| compound | space group | case | theory | Seebeck coefficient with 10²⁰ holes per cm³ at 300 K, with scattering in proportion to the density of states [μV/K] |
|---|---|---|---|---|
| CuHg2AlTe4 | I-4 | temperature: 300, doping: 20 | scattering in proportion to the density of states in r²SCAN with spin-orbit coupling | 58 |